1. AgBSe2 (space group C2/c): r2SCAN meta-GGA CBM effective mass 0.47 m0
2. GdICl2 (space group C2/m): r2SCAN+rVV10 Gd-projected spin moment magnitude from a calculation with spin-orbit coupling 6.92 μB
3. AlPdRuSc (space group Pmmm): r2SCAN meta-GGA mean atoms-in-molecules (AIM) basin volume for Sc 9.4 Å3, mean atoms-in-molecules (AIM) basin volume for Ru 22.0 Å3, mean atoms-in-molecules (AIM) basin volume for Pd 21.1 Å3, mean atoms-in-molecules (AIM) basin volume for Al 8.0 Å3
4. In2IrSc3 (space group Cmmm): r2SCAN meta-GGA occupation n_5p per In atom 2.5, band center ε_5p − E_F of occupied In states -2.81 eV